First-principles data

β-BiF3 (121) surface by r²SCAN → surface energy 0.50 J/m²
monoclinic Ta4Hf8Sc4C15 (P2/m) by r²SCAN → theoretical band gap 0.00 eV